First-principles data

Formula; Space group; System; Theory; Remark; Electron effective mass m* [m_0]
Cs2Ga2P2O; C2/m; -; DFT (PBEsol); -; 0.31
BiTe2; C2/m; nanosheet, 2L; HISS; -; 0.34
CaMgZn2Se4; Amm2; -; hybrid DFT (HSE06); -; 0.20
ZrS2; R-3m; sheet, 2 layers; DFT (LDA); -; 0.41
Pb6STe4Se; Cm; -; DFT (r2SCAN); doubtful; 0.16
ordered Hg0.25Zn0.75Te; Pmm2; -; hybrid DFT (HSE06); -; 0.09
Ag2CdSiSSe3; Cm; -; r2SCAN+D3(BJ)-ATM; -; 0.15
LaLu5Nb2O14; C2/m; -; DFT (PBEsol); doubtful; 2.22
Bi3Sb3S4Te5; P1; sheet, 1 layer; DFT (LDA); -; 0.12
Sr2SiO4; Fddd; -; AM05; -; 0.42
ordered ZrNBr0.25Cl0.25I0.5; Fmm2; -; DFT (LDA); -; 0.41
Cs2PtF4Cl2; I4/mmm; -; DFT (PBEsol); -; 0.93